Simulation summary

PBE predicts that a substitutional chlorine impurity at the carbon site (ClC) (site 1 of 2) in Nb2TiC3 (space group C2/m) (1 in every 15 substituted) has a substitution energy of 1.57 eV.
LAK predicts that a substitutional selenium impurity at the phosphorus site (SeP) in In2TeP (space group R-3m) (1 in every 7 substituted) (remark: doubtful: it includes the strain energy of another functional's geometry) has a substitution energy of -0.86 eV.
PBEsol predicts that a substitutional hydrogen impurity at the oxygen site (HO) in α-quartz GeO2 (space group P3121) (1 in every 18 substituted) has a substitution energy of 3.97 eV.
LDA gives a substitutional copper impurity at the cadmium site (CuCd) in B1 CdS (1 in every 16 substituted) (remark: doubtful: it includes the strain energy of another functional's geometry) a substitution energy of 1.28 eV.